Crystal & System & Functional & Remark & Smallest bonded Ru–Ru distance [Å] & Longest Ru–Ru bond length [Å] & Bond length between surface Ru and adsorbate Cl [Å] \\
\hline
pristine Ru(0001) & surface Ru atom (bonded to 9 Ru, and to Cl of the adsorbate; level with the adsorbate-free surface's top heavy atom) beside intact adsorbed SiMe3Cl, coverage 0.99 per nm² & r2SCAN+rVV10 & at best metastable, as a reacted form is lower & 2.60 & 2.73 & 2.54 \\